Computed values

- indium gallium oxide (amorphous, 1 In per 5 Ga), O atom (bonded to 3 Ga; 3.36 Å from the defect) at interstitial H (charge +1; as a hydroxyl; nearest metals Ga at 2.3 Å, Ga at 2.6 Å, Ga at 2.8 Å, Ga at 2.8 Å and Ga at 2.8 Å): r2SCAN meta-GGA (remark: such values missed their lab check; a learned potential made the glass; the sign means little, as η is near 1) oxygen-17 quadrupolar coupling C_Q 3.52 MHz, electric-field-gradient (EFG) asymmetry η 0.97
- gallium zinc oxide (amorphous, 1 Ga per 1 Zn), O atom (bonded to 2 Ga and 1 Zn; 3.28 Å from the defect) (the higher in coupling of 2 such) at an O vacancy (charge +2; the missing O was bonded to 2 Ga and 1 Zn; nearest metals Ga at 2.0 Å, Ga at 2.4 Å, Zn at 2.7 Å, Ga at 3.5 Å and Ga at 3.7 Å): HSE06 on r2SCAN geometries (remark: such values missed their lab check; a learned potential made the glass) oxygen-17 quadrupolar coupling C_Q 5.35 MHz
- indium gallium oxide (amorphous, 1 In per 2 Ga), O atom (bonded to 1 In and 3 Ga; to 3 Ga without the defect; 3.89 Å from the defect) at an O vacancy holding one H (charge -1; as H on metal; the missing O was bonded to 1 In and 3 Ga; nearest metals Ga at 1.7 Å, Ga at 1.9 Å, Ga at 2.2 Å, In at 2.5 Å and Ga at 3.4 Å): r2SCAN meta-GGA (remark: such values missed their lab check; a learned potential made the glass; it may ionize in a larger cell; metals trap two of the electrons, and in HSE06 such forms are almost never as stable as charge +1) oxygen-17 quadrupolar coupling C_Q 3.22 MHz, electric-field-gradient (EFG) asymmetry η 0.69